First-principles data

With PW91, we obtain for WSbBi (#31) a density of states within about 0.2 eV of the Fermi energy of 0.506 states/eV per atom.
With PW91, we obtain for intermetallic Co4Al3Fe (#123) a density of states within about 0.2 eV of the Fermi energy of 0.388 states/eV per atom, a degree of spin polarisation around EF of 52.45 % and a maximum local spin moment of 2.817 μ_B.